Calculated properties

At the r2SCAN+rVV10 level, Ba<sub>2</sub>GeSe<sub>4</sub> (P2<sub>1</sub>/m, #11) (at 300 K) shows a phonon thermal conductivity in the a direction inside one 100 nm grain of 0.50 W/mK, a κ<sub>L</sub> along b in a single 100 nm grain of 0.61 W/mK and a κ<sub>L</sub> ∥ c (within one 100 nm grain) of 0.58 W/mK.

At the r2SCAN+U level, Ag<sub>2</sub>FeAlO<sub>4</sub> (P-3m1, #164) (at 300 K) shows a phonon thermal conductivity in the a direction inside one 100 nm grain of 18 W/mK, a κ<sub>L</sub> along b in a single 100 nm grain of 18 W/mK and a κ<sub>L</sub> ∥ c (within one 100 nm grain) of 13 W/mK.